Simulation summary

bare Mo(110) versus amorphous Si3N4 with 4.3 NH2 and 4.3 NH per nm², initial uptake of MoCl5 after the inhibitor 1-hexyne (100 Pa; a full layer wherever it stays), precursor partial pressure 10 Pa | transition-state theory on r²SCAN+rVV10 (no better than guessing on published processes) (remark: this method missed its lab check on sticking probabilities; first steps on ideal surfaces, not a film's selectivity; one patch of a glass that a learned potential made; the slab has a lower form; this approach missed its lab check on selectivity; uptake on Mo(110) may be too low; uptake on Si3N4 may be too high) | log10 of the uptake rate ratio of Mo(110) to Si3N4 at 250 °C -25.8 | log10 of the uptake rate ratio of Mo(110) to Si3N4 at 400 °C -21.1 | log10 of the uptake rate ratio of Mo(110) to Si3N4 at 550 °C -17.7